First-principles data

With spin-polarized r2SCAN+rVV10 on geometries relaxed without spin, we obtain for a shorted metal-ferroelectric-metal structure of Pca2_1 HfO2(001) with Ti-terminated TiN(111) as top and bottom electrodes (8 cation planes thick, rock-salt TiN strained to fit the film, abrupt single-domain model, polarization counted from cubic fluorite, with 1/2 O added for each outermost cation at its top interface, at the top electrode) (remark: the same calculation in r2SCAN+rVV10 missed its lab check; includes any change in the interface's bonding) an electron barrier change ΔΦ_n upon polarization switching (away from the electrode minus toward it) of 0.11 eV.